Computed values

At6 Fr2 Li1 Y1 (I4/mmm), point defect Te<sub>At</sub>, substitution level 1/18 by BEEF-vdW (remark: doubtful: it includes the strain energy of another functional's geometry) => substitution energy E<sub>sub</sub> 1.78 eV